{"formula": "SbAuNiSn", "sg": "P3m1", "xc": "DFT (PBE)", "density of states within about 0.2 eV of the Fermi level [states/eV per atom]": 0.457, "mean Fermi velocity [10⁵ m/s]": 7.064, "Drude plasma energy (mean over directions) [eV]": 5.856, "Drude plasma energy (in the basal plane) [eV]": 6.377, "Drude plasma energy (along c) [eV]": 4.642, "resistivity times mean free path, ρλ (mean over directions) [10⁻¹⁶ Ω m²]": 11.54}
{"formula": "WReSe3Te", "sg": "P3m1", "xc": "LDA+SOC", "density of states within about 0.2 eV of the Fermi level [states/eV per atom]": 0.410}
{"formula": "AgIn3", "sg": "I4/mmm", "case": "-1% (001) biaxial strain", "xc": "DFT-LDA", "density of states within about 0.2 eV of the Fermi level [states/eV per atom]": 0.415, "mean Fermi velocity [10⁵ m/s]": 12.68, "energy relative to the unstrained cell [meV/atom]": 1.599, "mean in-plane stress, positive in tension [GPa]": -0.907}
{"formula": "ordered Sn0.25Ge0.75Te", "sg": "Pm", "xc": "DFT-LDA", "density of states within about 0.2 eV of the Fermi level [states/eV per atom]": 0.048}
{"formula": "Co2PtNi2", "sg": "R3m", "xc": "DFT (PBEsol)", "density of states within about 0.2 eV of the Fermi level [states/eV per atom]": 1.194, "spin polarisation near the Fermi level [%]": -72.69, "largest spin moment on one atom [μB]": 1.754}
{"formula": "BiFeO3", "sg": "R3c", "case": "+1% (0001) biaxial strain", "xc": "DFT (PBEsol)", "remark": "not the ground state", "density of states within about 0.2 eV of the Fermi level [states/eV per atom]": 0.615, "spin polarisation near the Fermi level [%]": -61.61, "largest spin moment on one atom [μB]": 2.859, "energy relative to the unstrained cell [meV/atom]": 1.661, "mean in-plane stress, positive in tension [GPa]": 2.513, "lab value": "unstrained BiFeO3 (perovskite, R3c): ordered moment = 3.7 μB (for Fe, neutron diffraction)"}
{"formula": "BaCu3O4", "sg": "Cmmm", "xc": "WC", "density of states within about 0.2 eV of the Fermi level [states/eV per atom]": 0.375}
{"formula": "ordered BaHf0.5Ti0.5Se3", "sg": "P-3m1", "case": "+3% axial strain in the [0001] direction", "xc": "DFT (PBE)", "density of states within about 0.2 eV of the Fermi level [states/eV per atom]": 0.249}
{"formula": "Ta3NbCN3", "sg": "Cm", "case": "pressurized to 12 GPa", "xc": "SCAN", "density of states within about 0.2 eV of the Fermi level [states/eV per atom]": 0.276}
{"formula": "beta-Sn", "case": "pressurized to 3 GPa", "xc": "PBEsol+D3(BJ)", "density of states within about 0.2 eV of the Fermi level [states/eV per atom]": 0.439, "mean Fermi velocity [10⁵ m/s]": 13.37}
{"formula": "Pd2Ni5", "sg": "C2/m", "case": "nonmagnetic calculation", "xc": "r2SCAN meta-GGA", "density of states within about 0.2 eV of the Fermi level [states/eV per atom]": 2.713}
{"formula": "TaMoS4", "sg": "P-6m2", "case": "+0.75% (0001) biaxial strain", "xc": "PBEsol+SOC", "density of states within about 0.2 eV of the Fermi level [states/eV per atom]": 0.377}
{"formula": "MoTaAs3", "sg": "C2/m", "case": "+1% uniaxial strain along [100]", "xc": "DFT (PBE)", "density of states within about 0.2 eV of the Fermi level [states/eV per atom]": 0.439, "energy relative to the unstrained cell [meV/atom]": 0.757, "uniaxial stress, positive in tension [GPa]": 1.278}
{"formula": "TaNb2CN2", "sg": "Imm2", "case": "+1% (010) biaxial strain", "xc": "DFT (PBE)", "density of states within about 0.2 eV of the Fermi level [states/eV per atom]": 0.300, "energy relative to the unstrained cell [meV/atom]": 3.971, "mean in-plane stress, positive in tension [GPa]": 5.761}
{"formula": "CoCuSbP", "sg": "P3m1", "xc": "WC", "density of states within about 0.2 eV of the Fermi level [states/eV per atom]": 0.535, "mean Fermi velocity [10⁵ m/s]": 4.966}
{"formula": "Ni2Ge", "sg": "P6_3/mmc", "case": "pressurized to 6 GPa", "xc": "DFT (PBEsol)", "density of states within about 0.2 eV of the Fermi level [states/eV per atom]": 0.587}
{"formula": "PtSSe", "sg": "C2/m", "case": "-2.4% biaxial strain in the (001) plane, other dimensions held", "xc": "PBE+D3(BJ)", "remark": "doubtful", "density of states within about 0.2 eV of the Fermi level [states/eV per atom]": 0.160}
{"formula": "Ti4C3N", "sg": "R-3m", "case": "with the lattice vectors of Hf4C3N", "xc": "WC", "density of states within about 0.2 eV of the Fermi level [states/eV per atom]": 0.242}
{"formula": "Mn5NiSnGe", "sg": "Amm2", "case": "-1.5% uniaxial strain along [001], other dimensions held", "xc": "DFT (PBE)", "density of states within about 0.2 eV of the Fermi level [states/eV per atom]": 0.809, "spin polarisation near the Fermi level [%]": 9.43, "largest spin moment on one atom [μB]": 1.984, "energy relative to the unstrained cell [meV/atom]": 2.691, "uniaxial stress, positive in tension [GPa]": -4.370}
{"formula": "FePtNi2", "sg": "P3m1", "xc": "r2SCAN meta-GGA", "density of states within about 0.2 eV of the Fermi level [states/eV per atom]": 0.860, "mean Fermi velocity [10⁵ m/s]": 3.762, "spin polarisation near the Fermi level [%]": -61.94, "largest spin moment on one atom [μB]": 3.041}
{"formula": "ordered Hf0.5Ti0.5SeTe", "sg": "P3m1", "case": "-1% (0001) biaxial strain", "xc": "DFT-LDA", "density of states within about 0.2 eV of the Fermi level [states/eV per atom]": 0.314}
{"formula": "YB2C2", "sg": "P4/mbm", "xc": "DFT (PBEsol)", "density of states within about 0.2 eV of the Fermi level [states/eV per atom]": 0.181}
{"formula": "ZrNb3Si2Ge2", "sg": "Pmm2", "xc": "DFT (PBEsol)", "density of states within about 0.2 eV of the Fermi level [states/eV per atom]": 0.547}
{"formula": "half-Heusler CePtBi", "xc": "DFT (PBEsol)", "remark": "doubtful", "density of states within about 0.2 eV of the Fermi level [states/eV per atom]": 1.732, "spin polarisation near the Fermi level [%]": 88.00}